Simulation summary

Compound, System, Theory, Remark, Result
"1,2,4-triazole adsorbed on TiN(111), with a full layer of O in the places of the next N", "coverage 1.08 per nm², intact", vdW-DF2, an idealized termination; a bond of the surface opens, shortest N_ads–Ti_surf bond distance 2.16 Å
SiMe3(NMe2) adsorbed on bare C54-TiSi2(001), "coverage 0.64 × 10¹⁴ cm⁻², molecular state", r²SCAN+rVV10, "the thin slab distorts; the surface is metastable, as it has a lower form; a bond of the surface opens", shortest N_ads–Ti_surf bond distance 2.40 Å; largest adsorption-induced change in Si-N bond length 0.095 Å; largest adsorption-induced change in C-N bond length 0.042 Å
Ti(NMe2)4 adsorbed on bare Ti(0001), "coverage 0.84 × 10¹⁴ cm⁻², molecular state", vdW-DF2, "at best metastable, as a reacted form is lower in r2SCAN+rVV10", shortest N_ads–Ti_surf bond distance 2.20 Å
"Ti(NMe2)4 adsorbed on hydroxylated anatase TiO2(001), with 4.7 terminal OH per nm²", "coverage 0.78 × 10¹⁴ cm⁻², molecular state", r²SCAN+rVV10, "the real surface's reconstruction is left out; at best metastable, as a reacted form is lower in r2SCAN+rVV10", shortest N_ads–Ti_surf bond distance 2.12 Å; shortest Ti_ads–O_surf bond distance 2.01 Å; largest adsorption-induced change in Ti-N bond length 0.245 Å; largest adsorption-induced change in C-N bond length 0.032 Å; largest adsorption-induced change in C-H bond length -0.018 Å